Computed values

Crystal  Case  Theory  Remark  ΔH(298 K) relative to separated reactants [kJ/mol]
gas-phase ligand-exchange intermediate (reactants Ti(CH3)2Cl2 + Al(CH3)3, products Ti(CH3)3Cl + Al(CH3)2Cl)  singlet, with both the old and the new bonds  PW6B95-D3(BJ)//ωB97X-D3(BJ)  not checked against measurements  -41.3
the reactant complex of the gas-phase reaction Ru(acac)2(CO) + cyclo[NHSiH2NHSiH2] → RuH(cyclo[NSiH2NHSiH2])(acac)2(CO)  singlet; second reactant: a molecular model of a silazane ring of two Si; surface modeled: silicon nitride; acac: acetylacetonate  PBE0-D3(BJ)//ωB97X-D3(BJ)  not checked against measurements; a structure keeps a stray imaginary mode  -104.8
gas-phase intermediate on the protolysis route from Nb(OH)3Cl2 + H2O to Nb(OH)4Cl + HCl  singlet, whose only reacting bonds are the old H-O and the new Nb-O  PBE0-D3(BJ)//ωB97X-D3(BJ)  not checked against measurements  -13.0
intermediate complex on the reactant side of the transition state for the gas-phase insertion InCl3 + GeH2 → In(GeH2Cl)Cl2  singlet  r2SCAN-D4//ωB97X-D3(BJ)  not checked against measurements  -134.7